[N12] H₆Mg₂Sr (P4/mmm, No. 123): bulk elastic modulus = 44 GPa
[DFT (PBEsol)] Ag2H6P2IBr (Pm): bulk elastic modulus = 10 GPa
[PET-OMAD-S (machine-learned potential)] AgClSSr (P4/nmm, No. 129): bulk elastic modulus = 46 GPa
[PET-MAD-S 1.6 (machine-learned potential)] InKS (Cmcm, No. 63): bulk elastic modulus = 24 GPa